DFT results

Compound & Space group & Method & Result \\
\hline
CuNb$_2$O$_6$ & P$\bar{1}$, No. 2 & r²SCAN+U & mean spins with what they induce (Cu) 1 μB \\
CsKCo$_2$Br$_6$ & C2/c, No. 15 & r²SCAN+U+rVV10 & mean spins with what they induce (Co) 3 μB \\
SrMg$_{14}$NiO$_{16}$ & Pmmm, No. 47 & r2SCAN meta-GGA & mean spins with what they induce (Ni) 1.93 μB \\
LiCrHfS$_4$ & Imma, No. 74 & r2SCAN meta-GGA & mean spins with what they induce (Cr) 3 μB \\